Computed values

Br4CdHg in C2/m
functional: PBE+D3(BJ)
lowest optical phonon frequency at Γ (imaginary shown as negative): 34.43 cm⁻¹
average electronic part of the relative permittivity: 4.647
orientationally averaged refractive index in the long-wavelength limit: 2.156

TiAs (titanium arsenide) in Fm-3m, ε_biax = -4.5% in the (001) plane, all other strains zero
functional: PET-OMat-S (machine-learned potential)
lowest optical phonon frequency at Γ (imaginary shown as negative): 246.7 cm⁻¹

NaPSr in P-62m, under biaxial strain of -0.5% in the (0001) plane
functional: DFT (PBE)
lowest optical phonon frequency at Γ (imaginary shown as negative): 86.90 cm⁻¹

ilmenite-type magnesium metagermanate in R-3
functional: DFT (PBE)
lowest optical phonon frequency at Γ (imaginary shown as negative): 188.0 cm⁻¹

GaAl5N6 in R3
functional: DFT (PBE)
lowest optical phonon frequency at Γ (imaginary shown as negative): 199.0 cm⁻¹
average electronic part of the relative permittivity: 4.738
orientationally averaged refractive index in the long-wavelength limit: 2.177
double refraction (ne − no): 0.047

rutile magnesium fluoride, under biaxial strain of -2.4% in the (001) plane
functional: DFT (PBEsol)
lowest optical phonon frequency at Γ (imaginary shown as negative): 62.12 cm⁻¹
average electronic part of the relative permittivity: 2.009
orientationally averaged refractive index in the long-wavelength limit: 1.417
double refraction (ne − no): 0.018
observed: unstrained MgF2 (P42/mnm): size of the birefringence 0.012 (single crystal, green light, optically positive); unstrained MgF2 (rutile, P42/mnm): electronic permittivity 1.9; unstrained MgF2 (tetragonal, P42/mnm): refractive index 1.38 (anisotropic)

Ag2ClI in P4mm
functional: GFN1-xTB (tight binding)
remark: doubtful: it relaxed to a cell whose proportions differ from the given one's by over 8%
lowest optical phonon frequency at Γ (imaginary shown as negative): -27.71 cm⁻¹

hcp Co in P63/mmc, -1.2% biaxial strain in the (0001) plane
functional: MEAM (force field)
lowest optical phonon frequency at Γ (imaginary shown as negative): 155.1 cm⁻¹

BaO3W in Pm-3m
functional: PET-OMAD-S (machine-learned potential)
lowest optical phonon frequency at Γ (imaginary shown as negative): 119.2 cm⁻¹

In2GaNAs2 in P3m1
functional: PET-OMat-S (machine-learned potential)
lowest optical phonon frequency at Γ (imaginary shown as negative): 18.09 cm⁻¹

Cd2HgS2Se in P3m1
functional: PET-MAD-S 1.6 (machine-learned potential)
lowest optical phonon frequency at Γ (imaginary shown as negative): 19.18 cm⁻¹

AsBaHg in P6_3/mmc
functional: PET-OMAD-S (machine-learned potential)
lowest optical phonon frequency at Γ (imaginary shown as negative): 41.30 cm⁻¹

CoFeNiPb in F-43m
functional: EAM (force field)
lowest optical phonon frequency at Γ (imaginary shown as negative): 138.1 cm⁻¹

AlGa5Se6, ultrathin sheet, strained -1.5% along both in-plane axes
functional: DFT (PBE)
lowest optical phonon frequency at Γ (imaginary shown as negative): 52.41 cm⁻¹

MgZnSSe in P3m1, -0.8% uniaxial strain along [0001]
functional: DFT (PBEsol)
lowest optical phonon frequency at Γ (imaginary shown as negative): 38.48 cm⁻¹
average electronic part of the relative permittivity: 5.481
orientationally averaged refractive index in the long-wavelength limit: 2.341

elpasolite Cs2LiYCl6 in Fm-3m
functional: DFT (PBEsol)
lowest optical phonon frequency at Γ (imaginary shown as negative): 42.66 cm⁻¹
average electronic part of the relative permittivity: 3.068
orientationally averaged refractive index in the long-wavelength limit: 1.752
double refraction (ne − no): 0.000
observed: refractive index 1.81 (at 305 nm)

Al2NP in R3m, under uniaxial strain of -1% in the [1-100] direction
functional: DFT (PBEsol)
lowest optical phonon frequency at Γ (imaginary shown as negative): 145.3 cm⁻¹

CaF2-type cobalt disilicide
functional: vdW-DF
lowest optical phonon frequency at Γ (imaginary shown as negative): 301.9 cm⁻¹

Al2SSe in P-6m2
functional: PBE+D3(BJ)
lowest optical phonon frequency at Γ (imaginary shown as negative): 23.82 cm⁻¹
average electronic part of the relative permittivity: 6.365
orientationally averaged refractive index in the long-wavelength limit: 2.523
double refraction (ne − no): -0.332

TiC (titanium monocarbide) in P6_3mc
functional: DFT (PBE)
lowest optical phonon frequency at Γ (imaginary shown as negative): -58.09 cm⁻¹

Al2GaInN4 in I-4, P = 7.5 GPa
functional: DFT (PBEsol)
lowest optical phonon frequency at Γ (imaginary shown as negative): 175.2 cm⁻¹
average electronic part of the relative permittivity: 5.539

HgSnCO in R3m, +3.6% shear strain between [1-100] and [0001]
functional: r2SCAN meta-GGA
lowest optical phonon frequency at Γ (imaginary shown as negative): 29.63 cm⁻¹

B7N6Sb in I-4m2
functional: SevenNet-l3i5 (machine-learned potential)
lowest optical phonon frequency at Γ (imaginary shown as negative): 56.81 cm⁻¹

zinc-blende GeSi, under uniaxial strain of +1% in the [111] direction
functional: GFN1-xTB (tight binding)
lowest optical phonon frequency at Γ (imaginary shown as negative): 324.9 cm⁻¹

Hg2SSe in P3m1
functional: PET-OMat-S (machine-learned potential)
lowest optical phonon frequency at Γ (imaginary shown as negative): 23.67 cm⁻¹

Li2NbS6Ta in R3
functional: MACE-MPA-0 (machine-learned potential)
lowest optical phonon frequency at Γ (imaginary shown as negative): 76.25 cm⁻¹

Cd2SeTe in R3m
functional: PET-OMAD-S (machine-learned potential)
lowest optical phonon frequency at Γ (imaginary shown as negative): 27.35 cm⁻¹

Si2TaTi in Cmmm, ε_biax = -3% in the (001) plane, all other strains zero
functional: DFT (PBEsol)
lowest optical phonon frequency at Γ (imaginary shown as negative): 51.38 cm⁻¹

Si7Sn3 in R3m, under biaxial strain of -0.8% in the (0001) plane
functional: DFT (PBEsol)
lowest optical phonon frequency at Γ (imaginary shown as negative): 43.37 cm⁻¹

Cd3SeTe2 in P3m1, P = 6 GPa
functional: PET-MAD-S 1.6 (machine-learned potential)
lowest optical phonon frequency at Γ (imaginary shown as negative): 16.52 cm⁻¹

Al2LuO6Sc in I-42m, cell parameters taken from LaScAl2O6
functional: r2SCAN meta-GGA
lowest optical phonon frequency at Γ (imaginary shown as negative): -251.0 cm⁻¹

chalcopyrite cadmium silicon arsenide in I-42d, under biaxial strain of +4.5% in the (001) plane
functional: DFT (PBE)
lowest optical phonon frequency at Γ (imaginary shown as negative): 47.47 cm⁻¹